Crystal & Space group & System & Theory & Remark & Result \\
\hline
monoclinic C$_6$GeSi$_6$Sn & Cm & neutral interstitial lithium, pure-element reservoirs, 42-atom supercell & HSE & doubtful: it includes the strain energy of another functional's geometry & formation energy 1.45 eV \\
KNaZn3O4 & Cm & neutral O vacancy (next to 2 Na and 2 Zn), 27-atom cell & DD-r2SCANH & - & calculated widest gap near the Fermi level 2.776 eV; calculated gap between filled and empty levels 2.776 eV \\
cubic Ir$_7$Pt & Fm-3m & neutral iridium-on-platinum antisite, Ir-rich case, periodic cell with 32 atoms & DFT-LDA & - & formation energy -0.17 eV \\
orthorhombic CdS$_2$Se$_3$Zn$_4$ & Imm2 & - & GGA-PBEsol & - & transverse speed of sound in a polycrystal 2.300 km/s; elastic Debye temperature 273.4 K \\
trigonal AsIn$_4$PSb$_2$ & P3m1 & arsenic-site tellurium, 1 out of 4 & r2SCAN+rVV10 & - & substitution energy 0.37 eV \\
tetragonal AlGaSb$_2$ & I-42d & aluminum-site titanium, 1 out of 10 & r²SCAN & - & substitution energy 0.95 eV \\
CsCuSe & Cmcm & (100) surface, 10.9 Å film & GGA-PBEsol & - & electron affinity 1.41 eV \\
TaMo3S7Se & P3m1 & P substituting for Se, 1 in 4 & GFN1-xTB (tight binding) & - & density of states within about 0.4 eV of the Fermi level 0.342 states/eV per atom \\
rhombohedral As$_2$Au$_3$K$_3$ & R-3m & - & GGA-PBEsol & - & bulk modulus 27 GPa \\
monoclinic AlBa$_2$CaGaP$_4$ & Cm & - & PET-OMat-S+D3(BJ) (machine-learned potential) & - & formation energy -0.95 eV per atom \\
tetragonal Cu$_2$O$_4$S$_2$Sb$_2$Y & I4/mmm & sulfur-site bromine, 1 out of 8 & r2SCAN+D3(BJ) & - & lattice constant a 3.762 Å; lattice constant c 23.50 Å; mean distance from the doped site to its 4 nearest neighbours 2.732 Å; change in volume per atom 1.644 % \\
Mg3Y3PtCuZn & P3 & neutral Y-on-Mg antisite, 27-atom cell, from the pure elements & r2SCAN+SOC & doubtful: it includes the strain energy of another functional's geometry & formation energy 0.49 eV \\